Sr3La (Pm-3m); r²SCAN (remark: doubtful: it includes the strain energy of another functional's geometry); ΔH$_{mix}$ from the Fm$\bar{3}$m end members Sr and La: 183.4 meV per atom